DFT results

r2SCAN gives an O atom (neighbours Ga at 1.80 Å (which has 4 O), Zn at 1.93 Å (4 O), Zn at 1.93 Å (4 O); 2.57 Å from the defect) at an O vacancy holding one H (charge +1; as H on metal; the missing O was bonded to 1 Ga and 2 Zn; nearest metals Ga at 1.6 Å, Zn at 2.0 Å, Zn at 2.1 Å, Zn at 3.4 Å and Ga at 3.6 Å) in low-density a-InGaZnO$_4$ (ρ = 5.24 g/cm³) (remark: not checked against measurements; a learned potential made the glass; without the cell's charged background, about 0.2 eV higher per unit of positive charge; with the core hole its sign may differ) an initial-state O 1s binding-energy shift (relative to its element's mean in the defect-free film) of 0.09 eV and an initial-state O 1s binding-energy shift (relative to the same atom without the defect) of 0.45 eV.